Simulation summary

Calculations on ZnCdSi2O6 in No. 146 with SevenNet-l3i5 (machine-learned potential) yield a V/N of 10.6 A^3/atom. With PBE, we obtain for Zr3WRu2Si3 in Amm2 (+1.5% biaxial strain in the (100) plane) a V/N of 16.6 A^3/atom.